[r2SCAN] Fe-Cu compound Fe3Cu [Pm-3m, no. 221] (remark: doubtful): lowest optical-branch frequency at the BZ center (negative for an imaginary mode) = 178.7 cm^-1
[PBEsol] iron cadmium germanide (Fe4Cd3Ge) [P4/mmm, no. 123]: lowest optical-branch frequency at the BZ center (negative for an imaginary mode) = 63.93 cm^-1
[PBEsol] Fe-Ga-Zn compound Fe3GaZn2 [P4/mmm, no. 123]: lowest optical-branch frequency at the BZ center (negative for an imaginary mode) = 137.6 cm^-1
[Stillinger-Weber (force field)] HgZn4S2Te3 [R3m]: lowest optical-branch frequency at the BZ center (negative for an imaginary mode) = 32.56 cm^-1
[PET-OMat-S (machine-learned potential)] Ti-Ta-Mo-Rh compound Ti2TaMoRh2 [P4mm, no. 99]: lowest optical-branch frequency at the BZ center (negative for an imaginary mode) = 62.47 cm^-1
[r2SCAN+D3(BJ)] C4H8N10O8 [P-1]: lowest optical-branch frequency at the BZ center (negative for an imaginary mode) = 52.57 cm^-1
[PBEsol] barium iridium rhodium phosphide (BaIrRhP2) [I-4m2, no. 119]: lowest optical-branch frequency at the BZ center (negative for an imaginary mode) = 79.53 cm^-1
[PBEsol] CaPtPd2 [P4/mmm]: lowest optical-branch frequency at the BZ center (negative for an imaginary mode) = 121.2 cm^-1
[PET-OMat-S (machine-learned potential)] Y-Pd-Sn compound YPd2Sn2 [P4/nmm, no. 129]: lowest optical-branch frequency at the BZ center (negative for an imaginary mode) = 30.37 cm^-1
[SevenNet-0 (machine-learned potential)] Ni-Pt-Al compound NiPt2Al4 [C2/m, no. 12]: lowest optical-branch frequency at the BZ center (negative for an imaginary mode) = 45.87 cm^-1
[SevenNet-l3i5 (machine-learned potential)] Co5PdNi2 [R3m]: lowest optical-branch frequency at the BZ center (negative for an imaginary mode) = 44.72 cm^-1
[CHGNet 0.3.0 (machine-learned potential)] bismuth niobium oxide (BiNbO4) [I4_1/a, no. 88]: lowest optical-branch frequency at the BZ center (negative for an imaginary mode) = 55.05 cm^-1
[PBEsol] TaFe2P2 [P-3m1]: lowest optical-branch frequency at the BZ center (negative for an imaginary mode) = 146.4 cm^-1
[SevenNet-0 (machine-learned potential)] Hg4SeS3 [Cmmm, no. 65]: lowest optical-branch frequency at the BZ center (negative for an imaginary mode) = -152.4 cm^-1
[PET-OMAD-S+D3(BJ) (machine-learned potential)] ZrPt2S6 [C2/m] (remark: doubtful: it relaxed to a cell whose proportions differ from the given one's by over 8%): lowest optical-branch frequency at the BZ center (negative for an imaginary mode) = 16.43 cm^-1
[MACE-MPA-0 (machine-learned potential)] Al4SiO8 [C2/m]: lowest optical-branch frequency at the BZ center (negative for an imaginary mode) = 174.8 cm^-1
[PBEsol] Co-Pt-Cu compound Co4PtCu [P-6, no. 174]: lowest optical-branch frequency at the BZ center (negative for an imaginary mode) = 135.0 cm^-1
[r2SCAN] NaBaAgSnS4 [I-4, no. 82]: lowest optical-branch frequency at the BZ center (negative for an imaginary mode) = 18.75 cm^-1
[PBEsol] Hf-Ta compound HfTa [Pm-3m, no. 221], (001) in-plane biaxial strain of -2.25%, no out-of-plane cell relaxation: lowest optical-branch frequency at the BZ center (negative for an imaginary mode) = 153.0 cm^-1
[PBEsol] SrLu2HfO6 [R-3]: lowest optical-branch frequency at the BZ center (negative for an imaginary mode) = 93.26 cm^-1
[optB86b-vdW] calcium mercury oxide (Ca3HgO) [Pm-3m, no. 221]: lowest optical-branch frequency at the BZ center (negative for an imaginary mode) = 82.32 cm^-1
[PBEsol] InGa3N3Sb [P3m1, no. 156]: lowest optical-branch frequency at the BZ center (negative for an imaginary mode) = 31.04 cm^-1
[PBEsol] InSbSe2 [P4/mmm]: lowest optical-branch frequency at the BZ center (negative for an imaginary mode) = 31.87 cm^-1
[PBEsol] francium potassium sodium arsenide (FrKNaAs) [P-3m1, no. 164]: lowest optical-branch frequency at the BZ center (negative for an imaginary mode) = 21.83 cm^-1